formula	space group	case	method	remark	result
non-crystalline In-Zn oxide of metal composition In:Zn = 1:2	-	O atom (bonded to 1 In and 3 Zn; 2.64 Å from the defect) at interstitial H (charge -1; as H on metal; nearest metals In at 1.8 Å, Zn at 1.9 Å, Zn at 2.1 Å, In at 2.9 Å and In at 2.9 Å)	HSE06 on r2SCAN geometries	such values missed their lab check; a learned potential made the glass; usually not the lowest form at this charge	NQCC C_Q for ¹⁷O 1.00 MHz
AlN	P63mc	ordered alloy with C substituting for 1 of 8 N atoms, wurtzite structure, neutral Al8N7C cell of symmetry Cm, in tension along [0001], other stresses relaxed	DFT (r2SCAN)	the structure may change to another form before the highest stress; the cell distorts with no load, and only one orientation of that was followed	transverse strain ε_[11-20] under an applied tensile strain of 18.4% -2.4 %
non-crystalline In-Ga oxide of metal composition In:Ga = 1:1	-	O atom (bonded to 3 In and 1 Ga; 2.48 Å from the defect) at an O vacancy holding one H (charge -1; as H on metal; the missing O was bonded to 3 In and 1 Ga; nearest metals Ga at 1.9 Å, In at 2.4 Å, In at 2.6 Å, In at 2.7 Å and In at 3.1 Å)	DFT (r2SCAN)	such values missed their lab check; a learned potential made the glass; it may ionize in a larger cell; metals trap two of the electrons, and in HSE06 such forms are almost never as stable as charge +1; includes a lasting rearrangement of the glass; the sign means little, as η is near 1	NQCC C_Q for ¹⁷O -2.80 MHz; quadrupole asymmetry parameter η 0.95
NO on the (110) surface of molybdenum precovered with 2.9 (CH3)3CN species per nm²	-	1.75 nm² cell	rev-vdW-DF2	this method missed its lab check on clean surfaces; the clean surface's cell may differ in width	adsorption energy relative to that on the clean surface (positive = destabilized) 0.02 eV